Computed values

When F1 Ga2 S6 Sr2 Y1 (space group P-42_1m) is calculated with an estimate of Ce³⁺'s light (r2SCAN+U ΔSCF and a learned potential's force constants, scaled to measurement) (remark: in a strongly distorted host), the estimated Ce³⁺ 5d→4f emission energy is 2.54 eV. When O24 Po1 W7 (space group P1) is calculated with HSE06 hybrid DFT, the heat of formation is -1.87 eV per atom. We ran r2SCAN meta-GGA on C6 Ca1 Cl6 Sc7 Ta2 (space group C2/m) and found that its ρ is 4.65 g/cm3, its energy relative to the most stable decomposition products is -14 meV per atom, its E_coh per atom is 6.08 eV per atom and its DOS(E_F) is 0.16 per eV per atom. We ran r2SCAN, with faces that a learned potential relaxed and DFT didn't on I1 Ni1 Si1 Sm2 (space group P-6m2) and found that its nanoparticle formation energy ΔE_f at a size of 5 nm, using slab models relaxed only with a machine-learned interatomic potential is -0.884 eV per atom. When the (001) surface of Hf2TiOs2Pd2 (space group I4/mmm) is calculated with r2SCAN meta-GGA, the work function φ is 4.80 eV. When B8 F1 Ga24 N31 (space group P1) is calculated with HSE06 hybrid DFT, the theoretical electronic band gap is 2.16 eV. We ran rev-vdW-DF2 on TiTaS4 (space group C2/c) and found that its volume is 20.0 Å^3/atom. When Be2 C3 Si2 (space group I-4m2) is calculated with HSE06 hybrid DFT, the theoretical electronic band gap is 1.01 eV. When Ag3 In1 K2 (space group Pmma) is calculated with r2SCAN meta-GGA, the heat of formation is -0.08 eV per atom. We ran r2SCAN meta-GGA on As4 Cl1 Cs3 O12 Ta2 (space group R-3) and found that its volume is 20.0 Å^3/atom. We ran r2SCAN+rVV10 on rock-salt AgCl (space group Fm-3m) and found that its ρ is 5.72 g/cm3, its energy relative to the most stable decomposition products is -49 meV per atom and its E_coh per atom is 2.91 eV per atom. Experiment gives it a density of 5.56 g/cm³ (face centered cubic) and a cohesive energy of 127.5 kcal/mol (NaCl type). When C3 Hf1 Zr2 (space group P-3m1) is calculated with r2SCAN meta-GGA, the bulk modulus B is 235 GPa. When Na2Sn(PO4)2 (space group P-3) is calculated with r2SCAN meta-GGA, the magnetic moment per atom is 0.00 μB per atom. When Au1 Er5 Pd2 (space group Cmcm) is calculated with r2SCAN meta-GGA, the heat of formation is -0.74 eV per atom. When Cu2 Hg1 Si1 Te4 (space group Pnma) is calculated with r2SCAN+rVV10, the area-weighted mean surface energy from the Wulff construction is 0.35 J m⁻², the area fraction of the dominant facet family in the Wulff shape is 42 %, the flatness of the Wulff construction is 1.17, the elongation of the equilibrium crystal shape is 1.08, the Wulff shape sphericity Ψ is 0.90 and the energy of formation of a 5 nm nanocrystal is -0.014 eV per atom. When Ba2 Eu1 Zn2 (space group Cmcm) is calculated with r2SCAN meta-GGA, the magnetic moment per atom is 0.00 μB per atom.